According to RPBE on rescaled PBEsol geometries, CoSi2 (113) (CaF2 type, unreconstructed, vicinal of (111), intact Si-Co-Si terrace layer, 2nd lowest-energy edge (PBEsol, midpoint μ), min. CN = 5 at Si, stoichiometric) (remark: not checked against measurements) has a surface energy of 1.84 J/m².